Calculated properties

(La,Si):ZrO2, tetragonal P42/nmc, 6.25% La plus 3.12% Si cation-site substitution with compensating vacancies on 1.56% of O sites (fully relaxed, single Zr29La2SiO63 SQS) was studied in r²SCAN+rVV10 (remark: not checked against measurements), where its Hill bulk modulus equals 199 GPa and its Hill shear modulus equals 63 GPa.
Within transition-state theory on r²SCAN+rVV10, the etch step (*N)2(*NH)SiF + HCl(g) → (*N)2SiClF···*NH2 (HCl adding across the Si-N back bond (to *NH)) on β-Si3N4(0001) with 6.0 F and 6.0 NH per nm² (1.50 nm² cell) (remark: this method missed its lab check on barriers) is found to have a log10 of the rate of crossing the barrier in s⁻¹ (from the gas at 1 Torr, per free site, 25 °C) of -16.5, a log10 of the rate of crossing the barrier in s⁻¹ (from the gas at 1 Torr, per free site, 250 °C) of -8.5, a log10 of the rate of crossing the barrier in s⁻¹ (from the gas at 1 Torr, per free site, 600 °C) of -4.3, a log10 of the rate constant of crossing the barrier in s⁻¹ (from the adsorbed state, 25 °C) of -11.4, a log10 of the rate constant of crossing the barrier in s⁻¹ (from the adsorbed state, 250 °C) of -1.9 and a log10 of the rate constant of crossing the barrier in s⁻¹ (from the adsorbed state, 600 °C) of 3.1.
the electron-induced cleavage of a free ZrCl(OH) molecule into neutral ZrCl, the OH⁺ fragment ion and 2 outgoing electrons was studied in CCSD(T)//ωB97X-D3(BJ) (remark: not checked against measurements; a ground state's spin is unsure), where its thermochemical threshold energy at 0 K equals 18.77 eV.
Within HSE06 on r²SCAN+rVV10 geometries, a slab model of the tetragonal Hf0.5Zr0.5O2 (001) surface (P42/nmc, free-standing, 6 cation layers) (indexing cell: 3.6 × 3.6 × 5.2 Å, cation order: alternating Hf/Zr planes, H2O coverage: 2 per 26 Å² cell on each face) (remark: not checked against measurements; it may have no barrier to the lower form; sensitive to the arrangement of H; only metastable; the k-mesh can miss a band edge) is found to have an electron affinity (from the bulk band edge, mean of both faces) of 1.35 eV.
Within DFT (r2SCAN), a nearest-neighbor H_i–F_O pair in β-gallium oxide [C2/m] (charge 0, at a 3-fold site of O, C1 symmetry, atom: the defect's H, with 2 Ga as neighbours) is found to have an on-site force constant (stiffest axis, with all other atoms held) of 12.2 eV/Å², an on-site force constant (middle axis, with all other atoms held) of 6.39 eV/Å², an on-site force constant (softest axis, with all other atoms held) of 3.74 eV/Å² and a harmonic zero-point energy with H less that with D of 74 meV.
An O atom (bonded to 2 Si at 1.59 to 1.72 Å with an angle of 130°; 2.3 Å from the defect's centre; 1.2 Å into the amorphous SiO2 from the interface) at interstitial H (charge -1; 0.1 Å into the Si from the interface) in a stack of (110)Si/SiO2 structure was studied in r²SCAN ΔSCF on HSE06 geometries (remark: atoms' shifts narrowly missed their lab check; one small model of the interface), where its core-level O 1s binding-energy shift (relative to the mean line inside the amorphous SiO2 without the defect) equals -2.29 eV.
F_O defect in a free-standing SnO monolayer was studied in hybrid DFT (HSE06) (remark: the defect holds the carrier little better than the perfect sheet does; such values missed their lab check), where its transition level above valence band (-1/-2) equals 4.07 eV, its transition level below conduction band (-1/-2) equals -0.08 eV and its transition level relative to the vacuum level (-1/-2) equals -2.03 eV.
The etch step (*Si)2(*SiCl)SiCl + Br2(g) → (*Si)2SiBrCl + *SiBrCl (Br2 breaking the Si-Si dimer bond) on Cl-terminated Si(100)-(2×1) (one Cl per dimer atom) (A_cell = 1.18 nm²) was studied in HSE06-D3(BJ)//r²SCAN+rVV10 with a ωB97M-V cluster correction (remark: not checked against measurements), where its adsorption energy before reaction (negative if bound) equals -0.23 eV.
Within ωB97M-V/C-PCM//B3LYP-D4, the aqueous reaction HF + H2F2O2Si2 (SMILES F[Si]1(F)O[SiH2]O1) → SiF3(OSiH2OH) (1 mol dm⁻³ in pure water, undissociated forms, no explicit solvent) (remark: checked against only a few measurements) is found to have a Gibbs energy of reaction at 25 °C of -126.9 kJ/mol.
the reaction (Cp)* → CHCHCHCHCH* on Si-terminated MnP-type RhSi(011) (axes b < a < c) was studied in optB88-vdW//rev-vdW-DF2 (remark: not checked against measurements), where its reaction energy (each species adsorbed separately) equals 0.52 eV.
The etch step *Mo + *OH + HCl(g) → *Mo-Cl + H2O(g) (HCl turning OH into H2O; once the site has reacted with 1 HCl) on Mo(110), with half a layer of O in threefold hollows (2×1) (1.12 nm² slab cell) was studied in r²SCAN+rVV10, where its Bader charge of the reacting O atom at the transition state equals -1.22 e, its Bader charge of the reacting Cl atom at the transition state equals -0.36 e and its Bader charge of the reacting H atom at the transition state equals 0.35 e.
The reaction Ga* + 3 F* + Sn(acac)2(g) → Ga vacancy + GaF2(acac)(g) + SnF(acac)(g) at a top Ga atom (originally bonded to 6 F) on GaF3(01-12) at its sixfold site (2.01 nm² cell) was studied in HSE06-D3(BJ)//r²SCAN+rVV10 (remark: r2SCAN+rVV10 missed its lab check on which materials etch), where its overall reaction energy per atom removed equals 2.81 eV.
Within transition-state theory with Eckart tunneling on ωB97M-V//ωB97X-D3(BJ), the gas-phase ligand exchange Ru(Me-amd)2(CO)2 + Si2H6 → RuH(Me-amd)(CO)2 + CH3NC(CH3)N(CH3)SiH2SiH3 (Me-amd: N,N'-dimethylacetamidinate) (remark: not checked against measurements) is found to have a log10 of the reaction probability per collision (100 °C, high-pressure limit) of -17.5, a log10 of the reaction probability per collision (200 °C, high-pressure limit) of -15.4, a log10 of the reaction probability per collision (300 °C, high-pressure limit) of -13.9 and a log10 of the reaction probability per collision (400 °C, high-pressure limit) of -12.8.
the second intermediate in the aqueous cleavage of the Si-O bond of SiF3-OH by H3PO4 (3 further explicit waters, etchant at 1 mol/L, associative path; at this point: adduct) was studied in B3LYP-D4/C-PCM, where its Si-O distance (bond to the leaving group) equals 1.728 Å.
B2 ruthenium aluminide was studied in optB88-vdW, where its change in relaxed volume from rev-vdW-DF2's equals 0.9 %.
Within r²SCAN on r²SCAN+rVV10 geometries, a C atom (bonded to 3 H and Si; one of 6 alike) of gaseous hexamethyldisilazane (SiMe3(NHSiMe3)) (isolated-molecule calculation) is found to have a Bader charge of C (ground state) of -0.71 e, a Bader charge of C (with the core hole, counting its charge) of -1.36 e and a range of the initial-state C 1s shifts over the like atoms (highest less lowest) of 0.14 eV.
A surface Hf atom (bonded to 5 O, and to O of the adsorbate; 3.1 Å below the adsorbate-free surface's top heavy atom) beside reacted CO2 (turned into CHO3 (with OH from the slab, on Hf)) on amorphous HfO2 with 6.7 OH per nm² (coverage 0.84 per nm²) was studied in PBEsol ΔSCF on r²SCAN+rVV10 geometries (remark: its lab check passed, but had no case like this; one small patch, and a learned potential made the glass; its calibration, in a metal, may not carry over; other products may be lower; less sure for a transition metal in a compound), where its core-level Hf 4f7/2 binding energy (from the vacuum level of the adsorbate-free surface, calibrated to one measured line) equals 20.63 eV.
dissociative attachment (e + RhI → Rh + I⁻, gas phase) was studied in PBE0-D3(BJ)//ωB97X-D3(BJ) (remark: not checked against measurements; a ground state's spin is unsure; an atom's spin-orbit lowering may be too small), where its thermochemical threshold energy at 0 K equals -0.30 eV.
An Al atom (bonded to 4 Cl) of intact adsorbed Al2Cl6 on silanol-terminated SiO2 (α-cristobalite, (101) face) with 4.9 single ≡Si–OH sites per nm² (θ = 0.61 nm⁻²) was studied in r²SCAN on r²SCAN+rVV10 geometries (remark: partly dissociated, with a bond stretched by over 18%; at best metastable, as a reacted form is lower), where its Bader charge of Al (ground state) equals 2.38 e, its Bader charge of Al (with the core hole, counting its charge) equals 2.53 e and its adsorbate's gain of Bader electrons with the core hole (which overstates the charge transfer) equals 0.07.
the gas-phase reaction between MoO2I2 and CH3OH yielding the addition product MoO(CH3O)(OH)I2 was studied in transition-state theory with Eckart tunneling on CCSD(T)//ωB97X-D3(BJ) (remark: not checked against measurements; may be far slower at low pressure; its basis overbinds saddles with such heavy atoms, so the barrier is probably too low), where its log10 of the rate constant in cm³ molecule⁻¹ s⁻¹ (100 °C, high-pressure limit) equals -24.6, its log10 of the rate constant in cm³ molecule⁻¹ s⁻¹ (200 °C, high-pressure limit) equals -22.6, its log10 of the rate constant in cm³ molecule⁻¹ s⁻¹ (300 °C, high-pressure limit) equals -21.2 and its log10 of the rate constant in cm³ molecule⁻¹ s⁻¹ (400 °C, high-pressure limit) equals -20.2.
An O atom (bonded to 1 In, 1 Ga and 2 Zn; 3.51 Å from the defect) at an O vacancy (charge 0; the missing O was bonded to 2 Ga and 2 Zn; nearest metals Ga at 1.5 Å, Zn at 1.8 Å, Zn at 1.9 Å, Ga at 2.4 Å and Zn at 3.5 Å) in amorphous InGaZnO4 (cooled at 3 K/ps) was studied in DFT (r2SCAN) (remark: such values missed their lab check; a learned potential made the glass), where its quadrupole coupling C_Q of ¹⁷O equals 2.62 MHz and its field-gradient asymmetry η equals 0.45.
Within rev-vdW-DF2, interstitial hydrogen within the layer of free-standing single-layer 2H-WS2 is found to have a most stable charge with Fermi level in mid gap of 1 e.
The jump of one host Mo atom into a neighboring Mo vacancy in Mo3Si (trimolybdenum silicide) [Pm-3n] (jump vector (0, 0, 0.5) in fractional coordinates, jump length 2.44 Å) was studied in RPBE (remark: not checked against measurements), where its energy barrier equals 1.29 eV.
Within B2GP-PLYP-D3(BJ)//ωB97X-D3(BJ), the gas-phase dissociative electron attachment e⁻ + SiH3(nPr) → SiH3 + nPr⁻ (remark: not checked against measurements) is found to have a thermochemical threshold energy at 0 K of 3.66 eV.
Within DFT (r2SCAN), an In atom (bonded to 6 O; 3.94 Å from the defect) at interstitial H (charge -1; as H on metal; nearest metals Zn at 1.7 Å, In at 2.1 Å, Ga at 2.2 Å, In at 3.2 Å and In at 3.7 Å) in amorphous In-Ga-Zn oxide (In:Ga:Zn = 4:1:1) (remark: not checked against measurements; a learned potential made the glass; usually not the lowest form at this charge; includes a lasting rearrangement of the glass; without the cell's charged background, about 0.2 eV higher per unit of positive charge; with the core hole its sign may differ) is found to have an initial-state In 1s binding-energy shift (relative to its element's mean in the defect-free film) of -0.01 eV and an initial-state In 1s binding-energy shift (relative to the same atom without the defect) of 0.21 eV.
Within r²SCAN + spin-orbit coupling + Boltzmann transport with a constant mean free path, Ta2Co [I4/mcm] (r2SCAN-optimized geometry) (remark: the same calculation in r2SCAN missed its lab check) is found to have an ordinary weak-field Hall coefficient at 295 K (negative if electron-like) (field along a) of 2.26 ×10⁻¹⁰ m³/C, an ordinary weak-field Hall coefficient at 295 K (negative if electron-like) (field along c) of -2.20 ×10⁻¹⁰ m³/C and an ordinary weak-field Hall coefficient at 295 K (negative if electron-like) (averaged over directions) of 0.775 ×10⁻¹⁰ m³/C.
the gas-phase ion-pair formation e⁻ + SiMe(vinyl) → Si(vinyl)⁺ + CH3⁻ + e⁻ was studied in B2GP-PLYP-D3(BJ)//ωB97X-D3(BJ) (remark: not checked against measurements), where its thermochemical threshold energy at 0 K equals 9.88 eV.
the Co–W pair (neutral atoms, isolated) (lowest electronic state found, unrestricted calculation) was studied in scalar-relativistic ωB97M-V (remark: unlike r2SCAN's), where its net number of unpaired spins (0.45 Å apart) equals 1 and its net number of unpaired spins (0.7 Å apart) equals 3.
an O vacancy near the interface of La-doped HfO2/SiO2 on Si(001) (0.3 Å into the amorphous SiO2 from interface 3, the second interface of SiO2 with HfO2, total charge +1, reaction: H in the O vacancy → the vacancy + H on a nearby anion) was studied in hybrid DFT (HSE06) (remark: one path at one site in one model; not checked against measurements), where its forward barrier equals 2.35 eV, its reverse barrier equals 0.33 eV and its reaction energy (final less initial state) equals 2.02 eV.
Within harmonic transition-state theory on optB88-vdW//rev-vdW-DF2, the reaction AlH3F* → AlH2F* + H* on Al/Ir-terminated IrAl(110) (remark: the same calculation in rev-vdW-DF2 missed its lab check on barriers; the barrier may be too low, as DFT didn't follow the whole path) is found to have a log10 of the forward rate constant in s⁻¹ (200 °C) of 11.5, a log10 of the forward rate constant in s⁻¹ (300 °C) of 11.8 and a log10 of the forward rate constant in s⁻¹ (400 °C) of 12.0.
Ruddlesden-Popper Sr3Ti2O7 with 1 Sr replaced by La and 1 Ti replaced by Sc per 2 formula units (lowest arrangement found, stress-free, space group P1, the ideal Ruddlesden-Popper cell's axes a ≤ b, single domain at 0 K and fixed strain) was studied in r²SCAN+rVV10 with PBEsol's Born charges and ε∞ (remark: this method missed its lab check; seems to include a switch that may be irreversible; the cell is polar, so this may be a frozen ferroelectric's response), where its permittivity between fields of ±1 MV/cm (along a) equals 101, its polarization induced by 1 MV/cm (along a, in the stiffer sense) equals 6.48 μC/cm², its energy density stored at 1 MV/cm (along a, in the stiffer sense) equals 3.00 J/cm³, its polarization induced by 1 MV/cm (along a, in the softer sense) equals 11.25 μC/cm² and its energy density stored at 1 MV/cm (along a, in the softer sense) equals 3.09 J/cm³.
a substrate-free brookite-type TiO2 film ((010) orientation, 6 cation layers) (clean slab, indexed to a 9.2 × 5.4 × 5.1 Å bulk cell) was studied in r²SCAN+rVV10 (remark: not checked against measurements), where its surface energy (mean of both faces) equals 1.3 J/m² and its magnitude of the difference between its faces' vacuum levels equals 0.00 eV.